Simulation summary

Ru₄As₆BiP [Cm] was studied in LAK (remark: doubtful), where its hole mass (harmonic mean over directions) equals 0.299 m_e.

Within MACE-MPA-0 (machine-learned potential), PbPdPt₂O₆ [Cmmm] is found to have a formation energy of -0.8 eV/atom.